Calculated properties

Compound	System	Theory	Remark	Result
OH/H-terminated Si(100)-(2×1) (one of each per dimer, all OH on the same side of the dimer row)	band of the bend of OH bonded to Si (one mode per cell) at the reacting site before the step O-H* + SiMe3(NMe2) → O-SiMe3* + HNMe2, 1.2 nm² surface cell	PBEsol	not checked against measurements; rough, from few k-points	I_IR per cell (in-plane, x + y) 110 km/mol
amorphous SiO2 surface carrying 4.1 × 10¹⁴ OH/cm²	band of the bend of OH bonded to Si (mixed with the Si-O stretch of OH bonded to Si; one mode per cell) at the reacting site after the step O-H* + O-SiCl3* → (O)2SiCl2* + HCl (earlier: SiCl4 binds at O-H and loses Cl as HCl), 1.5 nm² surface cell	rev-vdW-DF2	not checked against measurements; one small patch, and a learned potential made the glass; the product may have lower forms	IR intensity per cell with the field normal to the surface 7.0 km/mol